Simulation summary

| crystal | system | method | remark | local s spin magnetization inside the PAW sphere [electrons] | p-projected spin density integrated over the atomic PAW sphere [electrons] | on-site d spin population (PAW sphere) [electrons] |
|---|---|---|---|---|---|---|
| InGaZnO4 quenched into the amorphous state at 270 K ps⁻¹ | In atom (neighbours O at 2.04, 2.09 and 2.30 Å; nearest metal Zn at 3.12 Å; 2.88 Å from the defect) with the most spin in its sphere at an O vacancy holding one H (charge 0; as H on metal; the missing O was bonded to 1 In, 1 Ga and 2 Zn; nearest metals Ga at 1.9 Å, Zn at 2.4 Å, Zn at 2.5 Å, In at 2.9 Å and Ga at 3.4 Å) | r2SCAN | a learned potential made the glass; this form is never the stable one in HSE06 | 0.195 | 0.109 | -0.007 |